HfZrTiSiO8 (#119) was studied in GGA-PBEsol (remark: doubtful: it includes the strain energy of another functional's geometry), where its mixing enthalpy with respect to I-4m2 HfZrSi2O8 and I-4m2 HfZrTi2O8 equals 8.073 meV atom⁻¹.